DFT results

According to LAK on r2SCAN geometries, an O atom (bonded to 2 Ga and 1 Zn; 2.72 Å from the defect) at interstitial H (charge -1; as a hydroxyl; nearest metals Zn at 2.4 Å, Ga at 2.4 Å, Ga at 2.6 Å, Ga at 2.8 Å and Zn at 3.1 Å) in amorphous oxide with a metal composition of In:Ga:Zn = 1:3:6 (remark: such values missed their lab check; a learned potential made the glass; metals trap two of the electrons, and in HSE06 such forms are almost never as stable as charge +1) has a nuclear quadrupole coupling constant C_Q of ¹⁷O of 4.64 MHz. According to LAK on r2SCAN geometries, an O atom (bonded to 2 Ga and 1 Zn; 2.96 Å from the defect) at an O vacancy holding two H (charge +2; as one H on metal and a hydroxyl; the missing O was bonded to 2 Ga and 2 Zn; nearest metals Ga at 1.9 Å, Zn at 1.9 Å, Ga at 2.4 Å, Zn at 2.5 Å and Zn at 3.3 Å) in a-Ga-Zn-O (cation ratio Ga:Zn = 2:1) (remark: such values missed their lab check; a learned potential made the glass) has a nuclear quadrupole coupling constant C_Q of ¹⁷O of -5.04 MHz. At the r2SCAN with semicore states level, an O atom (bonded to 3 In and 1 Ga at 2.01 to 2.23 Å) in amorphous oxide with a metal composition of In:Ga:Zn = 2:1:2 (sample 6, generated by quenching, no defect introduced) (remark: such values missed their lab check; a learned potential made the glass) shows a nuclear quadrupole coupling constant C_Q of ¹⁷O of 1.85 MHz. At the HSE06 on r2SCAN geometries level, an O atom (bonded to 3 In and 1 Zn; 3.91 Å from the defect) at an O vacancy (charge +2; the missing O was bonded to 4 In; nearest metals In at 2.3 Å, In at 2.7 Å, In at 2.7 Å, In at 2.9 Å and In at 3.5 Å) in a-In-Zn-O (cation ratio In:Zn = 5:1) (remark: such values missed their lab check; a learned potential made the glass; includes a lasting rearrangement of the glass) shows a nuclear quadrupole coupling constant C_Q of ¹⁷O of 2.57 MHz.